Computed values

| formula | symmetry | case | method | remark | result |
|---|---|---|---|---|---|
| CrReF6 | I4/mmm | - | r2SCAN+U | - | maximum atomic magnetic moment μ_max 3.13 μ_B; μ_0M 0.00 T; E(lowest non-FM order) − E(FM) -67 meV per magnetic atom |
| CsCuF3 | C2/c | - | HSE06 hybrid DFT | - | theoretical minimum direct band gap 4.91 eV; ρ 4.35 g/cc |
| Cs5Sr2F9 | C2/m | - | r2SCAN meta-GGA | - | net magnetic moment μ 0.00 μB/atom |
| UB | C2/m | - | r2SCAN meta-GGA | - | ρ 15.69 g/cc; cohesive energy per atom 6.22 eV/atom; D(E_F) 0.853 per eV per atom |
| ZrOCl2 | P63/mmc | - | r2SCAN+rVV10 | - | theoretical band-gap energy 2.96 eV |
| Lu3Pt2CuIn3 | P-62m | - | r2SCAN meta-GGA | - | rigidity modulus 48 GPa; Young's modulus 125 GPa |
| RuB | Cmcm | - | r2SCAN meta-GGA | - | volume per atom 9.7 A^3/atom |
| TbFeSi2 | Cmcm | no spin | DFT (PBE) | 4f levels left out | theoretical band-gap energy 0.00 eV |
| KCuCr2S4 | C2 | - | a test of r2SCAN's magnetic order (no splitting calculated) | - | HSE06 mean altermagnetic band splitting 0.000 eV |
| AgBaYSe3 | Cmcm | - | r2SCAN meta-GGA | - | ρ 5.80 g/cc; formation energy with respect to competing phases -20 meV per atom; cohesive energy per atom 4.58 eV/atom |
| Gd2OsIr3 | R-3m | - | r2SCAN meta-GGA | - | maximum atomic magnetic moment μ_max 7.12 μ_B; μ_0M 1.42 T; abs(P(E_F)) 13 % |
| LiMgBN2 | I-4m2 | - | HSE06 hybrid DFT | - | theoretical band-gap energy 3.82 eV |